Crystal; Symmetry; Method; Remark; Result
RbUO₃F; No. 11; r²SCAN; -; "mean Bader charge (Rb) 0.89 e; mean Bader charge (U) 3.08 e; mean Bader charge (O) -1.07 e; mean Bader charge (F) -0.77 e"
SrSiN₂; No. 14; r²SCAN; -; "bulk over shear modulus 2.84; longitudinal sound speed 6.11 km/s; transverse sound speed 2.99 km/s; mean sound speed 3.36 km/s; Debye temperature 417 K; minimum lattice thermal conductivity 1.2 W/(m K)"
Y₂Ir₄Ga₃Ge; No. 115; r²SCAN; -; "interband ε2 (0.5 eV) 61; interband ε2 (0.75 eV) 30; interband ε2 (1 eV) 29; interband ε2 (1.25 eV) 23; interband ε2 (1.5 eV) 24; interband ε2 (2 eV) 20"
Bi₂NiRuO₈; No. 65; r2SCAN+U; -; "bulk over shear modulus 2.02; longitudinal sound speed 5.76 km/s; transverse sound speed 3.14 km/s; mean sound speed 3.51 km/s; Debye temperature 453 K; minimum lattice thermal conductivity 1.3 W/(m K)"
RbCdPO₄; No. 11; HSE; -; "theoretical least direct gap 4.92 eV; theoretical band gap with spin-orbit coupling 4.82 eV"
LiNpSn₂Br₈; No. 10; r2SCAN+U; -; "mean Bader basin volume (Li) 4.3 Å³; mean Bader basin volume (Np) 22.6 Å³; mean Bader basin volume (Sn) 24.1 Å³; mean Bader basin volume (Br) 41.0 Å³"
Li₄TiSe₄; No. 121; r²SCAN; -; "electron mass (in the ab plane) 1.1 m_e; electron mass (along c) 4.0 m_e"
K₃Au₅Tl; No. 74; r²SCAN; -; "permittivity at 633 nm (ε1) -2.8; permittivity at 633 nm (ε2) 16"
BaSr2LaIn4; R-3m; r²SCAN; -; "plasma frequency 3.72 eV; rms Fermi velocity 5.12 ×10⁵ m/s; resistivity times mean free path 19.8 ×10⁻¹⁶ Ω m²; lowest plasma frequency 3.62 eV; highest plasma frequency 3.78 eV; resistivity times mean free path along best axis 18.9 ×10⁻¹⁶ Ω m²"
BiNi₄O₈; No. 148; r2SCAN+U; -; "shear modulus 70.7 GPa; Young's modulus 178 GPa; Poisson ratio 0.26; density 6.40 g/cm³; hydrostatic bulk modulus 122 GPa; universal anisotropy index 0.08"
Y₂PtAuGa₄; No. 38; r²SCAN; -; "unscreened plasma energy of free electrons 3.58 eV; least unscreened plasma energy over polarisations 2.88 eV; lowest plasmon 14.20 eV; sunlight absorbed by an opaque piece 45 %; daylight through a 10 nm film 21 %; width of hyperbolic range 0.00 eV"
La₂Cu₃AgAs₄; No. 115; r²SCAN; -; states at the Fermi level 0.13 per eV per atom
Cs₂MgTiTe₄; No. 70; r2SCAN+rVV10; -; "field gradient Vzz (Cs) 4.73 ×10²¹ V/m²; field gradient's asymmetry (Cs) 0.66; quadrupole coupling size (Cs) 0.392 MHz; highest NQR line (Cs) 0.080 MHz; field gradient Vzz (Mg) -0.90 ×10²¹ V/m²; field gradient's asymmetry (Mg) 0.22"
Ca₂Pd₄InSi₃; No. 115; r²SCAN; -; "quadrupole coupling size (In) 131 MHz; highest NQR line (In) 21.8 MHz"
CaMg2Cu; P4/nmm; r²SCAN; -; states at the Fermi level 0.53 per eV per atom
Y₂Ru₅Ga₉; No. 139; r²SCAN; -; energy of formation -0.57 eV per atom
In₄Ga₂Bi; No. 65; r²SCAN; elastically unstable; density 7.51 g/cm³
U₂Ru₃Be; No. 166; r²SCAN; -; "absorption of a small sphere in water (400 to 700 nm) 8.6 μm²/μm³; absorption of a small sphere in water (700 to 1350 nm) 2.7 μm²/μm³"
CuCrAsO₆; No. 102; r2SCAN+U; -; bulk modulus 226 GPa
Li₄CaAs₂; No. 166; r²SCAN; -; "electron density of states mass 1.4 m_e; effective density of conduction states at 300 K 4.2e+19 per cm³; distance to the next conduction band 0.99 eV; hole mass 0.50 m_e; hole density of states mass 1.1 m_e; effective density of valence states at 300 K 2.8e+19 per cm³"
Li4FeTeO6; C2; r2SCAN+U; -; mean electron mass 0.64 electron masses
TlEuI₃; No. 63; r2SCAN+rVV10; -; "electron density of states mass 0.34 m_e; effective density of conduction states at 300 K 5e+18 per cm³; distance to the next conduction band of its spin 0.23 eV; distance to the conduction bottom of the other spin 0.28 eV; hole mass 34 m_e; hole density of states mass 23 m_e"
LiCa₂PuTe₄; No. 10; r2SCAN+rVV10; -; mean electron mass 8.80 electron masses
ErAcNpO₆; No. 163; HSE; 4f levels left out; theoretical least direct gap 3.96 eV